compound; space group; case; method; remark; result
cubic AuCs; Pm-3m; at 8 GPa; WC; -; harmonic average of the effective mass of holes over crystal directions 0.033 m_e
CsICl6; R-3; -4.5% biaxial strain in the (0001) plane; r²SCAN; doubtful: two programs disagree under PBEsol; "harmonic average of the effective mass of holes over crystal directions 4.533 m_e; energy difference ΔE with respect to the unstrained lattice 13.30 meV atom⁻¹"
monoclinic C2H8N4O3; P21/c; at 2 GPa; r2SCAN+D3(BJ); -; harmonic average of the effective mass of holes over crystal directions 3.152 m_e
powellite (MoCaO4); -; -; GGA-PBEsol; doubtful; harmonic average of the effective mass of holes over crystal directions 2.106 m_e
rhombohedral Al7As4Sb3; R3; +0.8% [0001] uniaxial strain; r²SCAN; -; "harmonic average of the effective mass of holes over crystal directions 0.256 m_e; energy difference ΔE with respect to the unstrained lattice 0.608 meV atom⁻¹; uniaxial normal stress (compression negative) 0.955 GPa"
tetragonal TiHfO4; P-421m; ε_biax = -0.5% in the (001) plane; LDA; -; harmonic average of the effective mass of holes over crystal directions 2.209 m_e
monoclinic LiCsTeBr4Cl2; C2; -; optB88-vdW; doubtful; harmonic average of the effective mass of holes over crystal directions 7.369 m_e
ZrTiNi2Si2; P-4m2; on the lattice of ZrTiPt2Si2; vdW-DF-cx; -; harmonic average of the effective mass of holes over crystal directions 0.843 m_e
monoclinic C24H16N2; P21/c; -; LDA; -; harmonic average of the effective mass of holes over crystal directions 3.319 m_e
triclinic Ga2TeSe2; P1; -; GLLB-SC; -; harmonic average of the effective mass of holes over crystal directions 0.371 m_e
Ge2S3H2; R-3; +1.5% biaxial strain in the (0001) plane, other dimensions held; r2SCAN+D3(BJ); doubtful: two programs disagree under rev-vdW-DF2; harmonic average of the effective mass of holes over crystal directions 5.101 m_e
Na2BeGeSb2; P3m1; -; LDA; doubtful; harmonic average of the effective mass of holes over crystal directions 0.453 m_e
cubic PbNiLuLi; F-43m; ε_biax = +1% in the (001) plane; LDA; doubtful: the gap is so narrow that the bands may be inverted; harmonic average of the effective mass of holes over crystal directions 0.223 m_e
trigonal AlGa7Se5S3; P3m1; -; rev-vdW-DF2; -; harmonic average of the effective mass of holes over crystal directions 0.301 m_e
YAB (Al3YB4O12); R32; at 12 GPa; HSE; doubtful; harmonic average of the effective mass of holes over crystal directions 5.857 m_e
triclinic C16H4Cl4N4; P-1; ε_biax = -0.5% in the (001) plane; r2SCAN+D3(BJ); doubtful; harmonic average of the effective mass of holes over crystal directions 1.306 m_e